Calculated properties

thermal ALD of Co on Co(0001) from Co(Me-amd)2, then AlH3(N(CH3)3), doses: 10 Pa for 2 s then 100 Pa for 10 s, with 5 s purges, Me-amd: N,N'-dimethylacetamidinate by a mean-field microkinetic model on optB88-vdW//rev-vdW-DF2 (worse than guessing on published processes) (remark: this model missed its lab check; the model has no sink for the precursor's carbon, so any that stays limits growth; saturation is unsure, as dense layers rebuild the surface; the cycles deposit an excess of the co-reactant's metal, with solid CoAl favoured; the co-reactant alone keeps depositing its own metal) → net Co growth per cycle (100 °C) 0.00 atoms/nm²
thermally activated (plasma-free) ALD of CoSi2 on CoSi2(110) exposing both Co and Si, exposures in the order CoCl2, SiH4, H2, doses: 10 Pa for 2 s then 100 Pa for 10 s then 100 Pa for 10 s, with 5 s purges by a mean-field microkinetic model on rev-vdW-DF2 (worse than guessing on published processes) (remark: this model missed its lab check; growth may be false or begin too cold, as the functionals may put it too far downhill; growth from the precursor alone may be false; self-limited growth; the amount may depend on the film's assumed reach; growth may be false, as a reactant would probably just condense) → net Co growth per cycle (100 °C) 22 atoms/nm², net Si growth per cycle (100 °C) 44 atoms/nm²